DFT results

DFT (r2SCAN) gives an O atom (of a hydroxyl; neighbours In at 2.22 Å (which has 6 O), In at 2.24 Å (3 O), Zn at 2.24 Å (5 O); H at 0.967 Å; 0.97 Å from the defect) at interstitial H (charge -1; as a hydroxyl; nearest metals Zn at 2.5 Å, In at 2.5 Å, In at 2.7 Å, Zn at 2.7 Å and Zn at 2.8 Å) in amorphous InGaZnO4 (cooled at 270 K/ps) (remark: not checked against measurements; a learned potential made the glass; the structure isn't a minimum in HSE06; it may ionize in a larger cell; metals trap two of the electrons, and in HSE06 such forms are almost never as stable as charge +1; includes a lasting rearrangement of the glass; without the cell's charged background, about 0.2 eV higher per unit of positive charge; with the core hole its sign may differ) an initial-state O 1s binding-energy shift (relative to its element's mean in the defect-free film) of 0.60 eV and an initial-state O 1s binding-energy shift (relative to the same atom without the defect) of 1.18 eV.